Computed values

Formula	Space group	Functional	Remark	Magnetization M [μB/atom]
tetragonal In$_8$Zn$_5$HgPbSe$_{20}$	I$\bar{4}$, no. 82	r2SCAN+rVV10	-	0.00
orthorhombic Cr$_2$PdO$_6$	Cmmm, no. 65	r2SCAN+U	the magnetic order is undecided	0.44
monoclinic AgY$_2$LiTe$_4$	P2$_1$, no. 4	r2SCAN+rVV10	-	0.00
Zr2TeI2	R-3m	optB86b-vdW	-	0.00